Computed values

WHCl4* + H* → WCl4* + H2* on W(110)
functional: rev-vdW-DF2
remark: this method puts whole depositions too far uphill
reaction energy at infinite separation of the adsorbed species: 0.71 eV

bare Ge(100) in the p(2×2) buckled-dimer reconstruction, reaction SiH3Me → SiH2Me* + H* (SiH3Me = methylsilane), surface cell area 1.28 nm²
functional: r2SCAN+rVV10
remark: not checked against measurements
adsorbed-product state energy with respect to the isolated reactants: -1.62 eV

uncovered Ru(0001) surface, etch step CCl4(g) → CCl3 (on 2 Ru) + Cl (on 3 Ru), where the CCl3 is held only through its Cl, with no bond from its C to the surface (CCl4 breaking its C-Cl bond), 1.01 nm² supercell
functional: r2SCAN+rVV10
remark: not checked against measurements; a far lower form of the product probably exists
E(product) − E(separated reactants): -2.62 eV

the reaction Mo(CH2CHCH2)Cp(CO)2* + O* → MoCp(CO)2* + CH2CH(CH2)O* on Mo(321)
functional: optB88-vdW//rev-vdW-DF2
remark: this method puts whole depositions too far uphill
reaction energy at infinite separation of the adsorbed species: 0.41 eV

reaction HCl* → Cl* + H* on Si-terminated tetragonal MoSi2(112) precovered with 8.1 Cl per nm², supercell area of 1.24 nm²
functional: RPBE//rev-vdW-DF2
remark: not checked against measurements; the surface itself rearranges; the layer rearranges into a lower form than its reference; the layer has a lower arrangement that the search missed; may include a further rebuilding of the surface
reaction energy at infinite separation of the adsorbed species: 0.32 eV

bare TiN(100), reaction SiMe3Cl → C3H8ClSi* + H* (by C-H scission, with the H going to the surface's N; SiMe3Cl = chlorotrimethylsilane), 1.16 nm² cell
functional: RPBE//r2SCAN+rVV10
remark: not checked against measurements; its electronic state is in doubt
adsorbed-product state energy with respect to the isolated reactants: 1.43 eV

SiH2I* → SiH2* + I* on Cu(111)
functional: optB88-vdW//rev-vdW-DF2
remark: not checked against measurements
reaction energy at infinite separation of the adsorbed species: -0.14 eV

clean Si(001)-2×1 with rebonded SB steps, reaction SiH3CH3(g) → SiH2CH3* + H* (dissociative adsorption) at the two atoms of the upper terrace's last dimer (bare Si and bare Si), 4.73 nm² cell
functional: rev-vdW-DF2//r2SCAN+rVV10
remark: not checked against measurements; the steps were kept buckled, though a level form with spins is lower in some methods
energy of the product relative to the separated reactants: -1.98 eV

amorphous phosphosilicate with a 1:8 phosphorus-to-silicon atom ratio (represented by Si32P4O74), reaction P-O + H2 → P-H + H-O of one molecule with one P-O bond, one typical site, d(P–O) = 1.55 Å, ∠P–O–Si = 145°, attacked P coordination 4 O, leaving O coordination 1 P + 1 Si
functional: PBE0-D3(BJ) on r2SCAN+rVV10 geometries
remark: the same calculation in r2SCAN+rVV10 missed its lab check on reaction energies; the glass is a bond-switching model
energy of the product minus that of the free molecule plus the empty glass: 0.39 eV

amorphous SiO2 surface bearing 4.1 OH groups per nm², reaction O-H* + (O)2Sn(NMe2)2* → (O)3Sn(NMe2)* + HNMe2 (later ligand exchange; following O-H* + Sn(NMe2)4 → O-Sn(NMe2)3* + HNMe2 and then O-H* + O-Sn(NMe2)3* → (O)2Sn(NMe2)2* + HNMe2; the grafted Sn is bonded to two O of the surface), 1.45 nm² supercell
functional: rev-vdW-DF2//r2SCAN+rVV10
remark: not checked against measurements; may be largely strain; one patch of a glass that a learned potential made
energy change of reaction, final state = separated products: 0.60 eV
reaction energy, final state = products on the surface before desorption: -0.71 eV
desorption energy of the gaseous product: 1.32 eV

reaction Sc(N(CH3)2)* + H* → Sc* + HN(CH3)2* on Al/Sc-terminated Al3Sc(111)
functional: r2SCAN+rVV10//rev-vdW-DF2
remark: this method puts whole depositions too far uphill
reaction energy at infinite separation of the adsorbed species: 1.10 eV

TiI2* → TiI* + I* step on the Al-terminated γ-TiAl(110) slab
functional: rev-vdW-DF2
remark: this method puts whole depositions too far uphill
reaction energy at infinite separation of the adsorbed species: 0.63 eV

NH2/NH3-terminated AlN(0001) (3:1 ratio, all topmost Al sites occupied), etch step *Al + *NH2 + HF(g) → *Al-F + NH3(g) (HF turning NH2 into NH3), cell area 1.00 nm²
functional: HSE06-D3(BJ)//r2SCAN+rVV10
remark: not checked against measurements; the polar slab has an unscreened field
reaction energy from separated reactants to separated products: -1.50 eV
energy of reaction for the most favourable site examined, with reactants and products at infinite separation: -1.56 eV
E(adsorbed products) − E(separated reactants): -0.31 eV

a-Al2O3 (F coverage: 7.2 nm⁻²), reaction Ru(tmm)(CO)3 → Ru(tmm)(CO)2* + CO (Ru(tmm)(CO)3 = tricarbonyl(trimethylenemethane)ruthenium), surface cell area 1.11 nm²
functional: optB88-vdW//r2SCAN+rVV10
remark: not checked against measurements; one patch of a glass that a learned potential made; the slab has a lower form
adsorbed-product state energy with respect to the isolated reactants: 0.17 eV
reaction energy from the separated reactants to the separated products: 0.40 eV
desorption energy of the gaseous by-product: 0.22 eV

a-HfO2 with an OH site density of 6.7 sites/nm², reaction C3H7O* → C3H6 + O* + H* at a full inhibitor layer of isopropanol (bound by iPrOH + OH* → C3H7O* + H2O; 5.0 per nm²), surface cell area 1.19 nm²
functional: rev-vdW-DF2//r2SCAN+rVV10
remark: r2SCAN+rVV10 missed its lab check on layers' densities and losses; one patch of a glass that a learned potential made
E_rxn, adsorbed final state: 0.75 eV
overall reaction energy to the desorbed, non-interacting products: 1.04 eV
desorption energy of the gaseous by-product: 0.29 eV

decomposition of adsorbed cyclo[C(CH2CH3)CH2CH2CH2CH2] to adsorbed cyclo[C(CH2CH3)CH2CH2CH2CH] and adsorbed H on Si-terminated IrSi(011) (cell axes b < a < c)
functional: rev-vdW-DF2
remark: not checked against measurements
reaction energy at infinite separation of the adsorbed species: 0.32 eV

transfer of CO from adsorbed Ni(CO) to the Ni(111) surface, leaving a Ni adatom
functional: optB88-vdW//rev-vdW-DF2
remark: this method puts whole depositions too far uphill
reaction energy at infinite separation of the adsorbed species: -0.06 eV

reaction Ni(CO)3* → Ni(CO)2* + CO* on Al/Ni-terminated NiAl(110) precovered with 5.3 Al(CH3) per nm², supercell area of 0.94 nm²
functional: r2SCAN+rVV10//rev-vdW-DF2
remark: this method puts whole depositions too far uphill
reaction energy at infinite separation of the adsorbed species: -0.75 eV

splitting of chemisorbed or physisorbed CHCHCHCHCHCHCCH into CHCHCHCHCCH* + C2H2* on aluminum-terminated θ-CuAl2(001)
functional: rev-vdW-DF2
remark: not checked against measurements
reaction energy at infinite separation of the adsorbed species: 0.14 eV

elementary step *SiI2N(C(CH3)(NCH(CH3)2))(CH(CH3)2) → *SiI2 + *iPr-amd on the Si termination of CoSi2(111), iPr-amd: N,N'-diisopropylacetamidinate
functional: optB88-vdW//rev-vdW-DF2
remark: not checked against measurements
reaction energy at infinite separation of the adsorbed species: -0.06 eV

the reaction chain-C6* → CCCC* + C2* on Si-terminated NbSi2(10-12), chain-C6: a chain of bare carbon atoms
functional: rev-vdW-DF2
remark: not checked against measurements
reaction energy at infinite separation of the adsorbed species: -0.01 eV

surface reaction AlH(CH3)2Cl(ads) + TaCl4(ads) → Ta(CH3)Cl4(ads) + AlH(CH3)Cl(ads) on Al-terminated Al3Ta(110)
functional: rev-vdW-DF2
remark: this method puts whole depositions too far uphill; the program warned about an electronic state
reaction energy at infinite separation of the adsorbed species: 0.48 eV

amorphous-phase Si3N4, reaction Si-N + HCl → Si-Cl + H-N of one molecule with one Si-N bond, one representative bond, d(Si–N) = 1.8 Å, forming ∠Si–N–Si = 100° and 135°, attacked Si bound to 4 N, leaving N to 3 Si
functional: r2SCAN+rVV10
remark: this method missed its lab check on reaction energies; a learned potential made the glass; other bonds change too; the molecule splits at another bond first
energy of the product minus that of the free molecule plus the empty glass: 1.24 eV

OH-terminated a-MoO3 (4.1 OH/nm²) as a model for molybdenum native oxide, reaction OH* + EtOH → OEt* + H2O (EtOH = ethanol), surface cell area 1.46 nm²
functional: rev-vdW-DF2//r2SCAN+rVV10
remark: not checked against measurements; one patch of a glass that a learned potential made
reaction energy from the separated reactants to the separated products: -0.16 eV

the reaction CH* → C* + H* on N-terminated ε-TaN(10-11)
functional: rev-vdW-DF2
remark: not checked against measurements
reaction energy at infinite separation of the adsorbed species: 0.56 eV

a-TiO2 with an OH site density of 4.1 sites/nm², reaction O-H* + Ru(tmm)(CO)3 → O-Ru(CO)3(tmm·H)* (Ru(tmm)(CO)3 = tricarbonyl(trimethylenemethane)ruthenium) at a full inhibitor layer of acetylacetone (enol) (bound by Hacac + OH* → C5H7O2* + H2O; 2.0 per nm²), surface cell area 1.46 nm²
functional: HSE06-D3(BJ)//r2SCAN+rVV10
remark: not checked against measurements; one patch of a glass that a learned potential made
adsorbed-product state energy with respect to the isolated reactants: -0.30 eV

hybrid organosilica glass (SiCOH) with CH2 substituted for one in four bridging oxygens (simulation cell Si32C16O48H32), reaction Si-C + H2O → Si-OH + H-C of one molecule with one Si-C bond, single typical site: bond length 1.86 Å, Si under attack with 3 O and 1 C neighbors, departing C with 2 H and 2 Si neighbors and angles to the bond of 106°, 109° and 117°
functional: rev-vdW-DF2 on r2SCAN+rVV10 geometries
remark: the same calculation in r2SCAN+rVV10 missed its lab check on reaction energies; the glass is a bond-switching model
energy of the product minus that of the free molecule plus the empty glass: -0.20 eV

elementary step Al(C2H5)3Cl* → Al(C2H5)3* + Cl* at the Al/Co-terminated (110) surface of CoAl
functional: RPBE//rev-vdW-DF2
remark: this method puts whole depositions too far uphill
reaction energy at infinite separation of the adsorbed species: -0.85 eV

reaction Mo(N(CH3)2)3(NH)* → Mo(N(CH3)2)3* + NH* on Mo/N-terminated β-Mo2N(001)
functional: r2SCAN+rVV10//rev-vdW-DF2
remark: this method puts whole depositions too far uphill
reaction energy at infinite separation of the adsorbed species: -0.06 eV

SiF2(ads) → SiF(ads) + F(ads) on TiSi2(111) (C54 phase, Si termination, Si precoverage 17.6 nm⁻²), supercell area of 1.36 nm²
functional: RPBE//rev-vdW-DF2
remark: not checked against measurements; the surface itself rearranges; the layer rearranges into a lower form than its reference; the layer has a lower arrangement that the search missed; the search may have missed a lower arrangement of the layer
reaction energy at infinite separation of the adsorbed species: 0.42 eV

decomposition of adsorbed SiHN(C(CH3)(NCH3))(CH3) to adsorbed SiN(C(CH3)(NCH3))(CH3) and adsorbed H over the Ni/Si-terminated (111) surface of NiSi
functional: r2SCAN+rVV10//rev-vdW-DF2
remark: not checked against measurements; the surface itself rearranges
reaction energy at infinite separation of the adsorbed species: -0.86 eV

H-covered Ge(001)-2×1, with its top layer of Si, reaction H* + H* → H2(g) (recombinative desorption) at the two atoms of one dimer (Si-H and Si-H), 2.56 nm² cell
functional: HSE06-D3(BJ)//r2SCAN+rVV10 with a ωB97M-V cluster correction
remark: not checked against measurements
energy change of reaction, final state = separated products: 2.27 eV
reaction energy, final state = products on the surface before desorption: 2.21 eV
desorption energy of the gaseous product: 0.07 eV